{"formula": "Si3GeC2O2S2", "sg": "P1, #1", "xc": "r²SCAN0", "remark": "doubtful: it includes the strain energy of another functional's geometry", "enthalpy of mixing ΔH_mix from the Cc end members Ge2COS and Si2COS [meV atom⁻¹]": 2.717}